Calculated properties

monoclinic Na2AcLuTe4 in P2/m / MACE-MPA-0+D3(BJ) (machine-learned potential) / lowest ω_opt(Γ) (< 0 if imaginary) 39.20 cm^-1
rhombohedral Ca2CdSO6 in R-3 / PBEsol / lowest ω_opt(Γ) (< 0 if imaginary) 137.6 cm^-1 / average high-frequency dielectric constant 4.348 / n_avg (long-wavelength limit, mean over directions) 2.085 / birefringence n∥ − n⊥ relative to the optic axis -0.052
Pt2Pd3 in I4/mmm, +1.5% biaxial strain in the (110) plane / r2SCAN / lowest ω_opt(Γ) (< 0 if imaginary) 55.06 cm^-1
Y3GaSe2 in Immm, +1% biaxial strain in the (001) plane / r2SCAN / lowest ω_opt(Γ) (< 0 if imaginary) 94.96 cm^-1
tetragonal ordered GaP0.25As0.5Sb0.25 in I-4 / r2SCAN / lowest ω_opt(Γ) (< 0 if imaginary) 78.93 cm^-1 / lattice thermal conductivity (κxx + κyy + κzz)/3 at 300 K 25.23 W/(m K) / basal-plane (⊥ c) lattice thermal conductivity at T = 300 K 26.03 W/(m K) / lattice thermal conductivity parallel to c (300 K) 23.62 W/(m K) / average κL at 300 K (isotopically pure) 25.76 W/(m K)
InGa2Te2Se in Cm / r2SCAN+D3(BJ) / lowest ω_opt(Γ) (< 0 if imaginary) 36.25 cm^-1
tetragonal IrPt4 in I4/m / HSE06 / lowest ω_opt(Γ) (< 0 if imaginary) 82.43 cm^-1
trigonal Cd2SnS2Se in P3m1, on the lattice of Pb2SnS2Se / LDA (remark: doubtful: a control may not isolate what it is meant to, or may not be quite as described) / lowest ω_opt(Γ) (< 0 if imaginary) -43.74 cm^-1